Simulation summary

Calculations on an In atom (bonded to 6 O; 3.70 Å from the defect) at an O vacancy holding one H (charge +1; as H on metal; the missing O was bonded to 3 In and 1 Ga; nearest metals In at 2.1 Å, Ga at 2.2 Å, In at 2.2 Å, In at 2.5 Å and In at 3.4 Å) in amorphous In-Ga oxide (In:Ga = 3:1) with DFT-r2SCAN (remark: such values missed their lab check, which had only other elements; a learned potential made the glass) yield a quadrupole coupling C_Q of ¹¹⁵In of 165 MHz and a field-gradient asymmetry η of 0.60.

With HSE06 on r2SCAN geometries, we obtain for an In atom (bonded to 5 O; to 6 O without the defect; 3.75 Å from the defect) at an O vacancy holding two H (charge +2; as one H on metal and a hydroxyl; the missing O was bonded to 2 In and 1 Zn; nearest metals Zn at 1.9 Å, In at 2.3 Å, In at 2.5 Å, Zn at 2.7 Å and In at 3.4 Å) in non-crystalline In-Zn oxide of metal composition In:Zn = 5:1 (remark: such values missed their lab check, which had only other elements; a learned potential made the glass) a quadrupole coupling C_Q of ¹¹⁵In of 195 MHz.

Calculations on an In atom (with a share of the trapped electrons; neighbours O at 2.08, 2.09 and 2.28 Å; nearest metal Zn at 2.60 Å; 2.93 Å from the defect) at interstitial H (charge -1; as a hydroxyl; nearest metals Zn at 2.4 Å, In at 2.8 Å, In at 2.9 Å, In at 3.0 Å and In at 3.1 Å) in non-crystalline In-Zn oxide of metal composition In:Zn = 2:1 with HSE06 on r2SCAN geometries (remark: such values missed their lab check, which had only other elements; a learned potential made the glass; metals trap two of the electrons, and in HSE06 such forms are almost never as stable as charge +1; the sign means little, as η is near 1) yield a quadrupole coupling C_Q of ¹¹⁵In of 377 MHz and a field-gradient asymmetry η of 0.87.

Calculations on an In atom (bonded to 6 O at 2.11 to 2.43 Å) in amorphous In-Ga-Zn oxide (In:Ga:Zn = 2:3:1) (defect-free, quenched sample 8) with HSE06 on r2SCAN geometries (remark: such values missed their lab check, which had only other elements; a learned potential made the glass) yield a quadrupole coupling C_Q of ¹¹⁵In of -198 MHz.

With HSE06 on r2SCAN geometries, we obtain for an In atom (bonded to 6 O at 2.11 to 2.34 Å) in amorphous In-Zn oxide (In:Zn = 1:2) (defect-free, quenched sample 3) (remark: such values missed their lab check, which had only other elements; a learned potential made the glass; the sign means little, as η is near 1) a quadrupole coupling C_Q of ¹¹⁵In of 173 MHz.

Calculations on an In atom (bonded to 6 O; 3.55 Å from the defect) at interstitial H (charge -1; as H on metal; nearest metals Zn at 1.6 Å, In at 2.0 Å, In at 2.7 Å, Ga at 3.1 Å and In at 3.4 Å) in a-InGaZnO (In:Ga:Zn = 3:1:1) with LAK on r2SCAN geometries (remark: such values missed their lab check, which had only other elements; a learned potential made the glass; usually not the lowest form at this charge) yield a quadrupole coupling C_Q of ¹¹⁵In of -197 MHz.

Calculations on an In atom (bonded to 5 O and 1 H; to 6 O without the defect; 2.28 Å from the defect) at an O vacancy holding one H (charge +1; as H on metal; the missing O was bonded to 4 In; nearest metals In at 2.2 Å, In at 2.3 Å, In at 2.3 Å, In at 2.6 Å and In at 3.9 Å) in amorphous In2O3 with HSE06 on r2SCAN geometries (remark: such values missed their lab check, which had only other elements; a learned potential made the glass) yield a quadrupole coupling C_Q of ¹¹⁵In of -233 MHz.

With LAK on r2SCAN geometries, we obtain for an In atom (with a share of the trapped electrons; neighbours O at 2.11, 2.16, 2.31 and 2.48 Å; nearest metal Ga at 2.65 Å; 1.61 Å from the defect) at an O vacancy holding one H (charge -1; as H on metal; the missing O was bonded to 2 In and 1 Ga; nearest metals In at 1.6 Å, Ga at 1.8 Å, In at 2.2 Å, In at 3.5 Å and In at 3.5 Å) in non-crystalline In-Ga oxide of metal composition In:Ga = 2:1 (remark: such values missed their lab check, which had only other elements; a learned potential made the glass; it may ionize in a larger cell; metals trap two of the electrons, and in HSE06 such forms are almost never as stable as charge +1) a quadrupole coupling C_Q of ¹¹⁵In of 414 MHz and a field-gradient asymmetry η of 0.68.